Rb2GeBr3Cl2I [Cm] (Cm-ordered, unlike-pair fraction 50%) was studied in DFT-PBEsol, where its V/N equals 31.9 Å³/atom.